First-principles data

* short-circuited Ir(110)/ZrO2(001)/Ir(110) capacitor with a monoclinic (P21/c) film, 8 cation planes thick, clamped to the polar phase's lattice, twofold axis a along the polar phase's long axis, fcc Ir strained to fit the film, abrupt single-domain model, at the wider of its two interfaces: r2SCAN+rVV10 (remark: not checked against measurements) N_contacts/A for O(film)–Ir(electrode) 7.5 per nm², shortest O(film)–Ir(electrode) distance 1.99 Å, mean contact distance d(O_film–Ir_electrode) 2.06 Å, N_contacts/A for Zr(film)–Ir(electrode) 17.5 per nm², shortest Zr(film)–Ir(electrode) distance 2.88 Å, mean contact distance d(Zr_film–Ir_electrode) 3.21 Å
* short-circuited Ir(001)/PbZr0.5Ti0.5O3(001)/Ir(001) capacitor with a tetragonal P4mm film, 17 cation planes thick, ending in PbO, ordered alloy, fcc Ir strained to fit the film, abrupt single-domain model, at the interface that the polarization points away from: r2SCAN+rVV10 (remark: not checked against measurements) N_contacts/A for O(film)–Ir(electrode) 6.3 per nm², shortest O(film)–Ir(electrode) distance 1.90 Å, mean contact distance d(O_film–Ir_electrode) 1.95 Å, N_contacts/A for Pb(film)–Ir(electrode) 6.3 per nm², shortest Pb(film)–Ir(electrode) distance 2.70 Å, mean contact distance d(Pb_film–Ir_electrode) 2.70 Å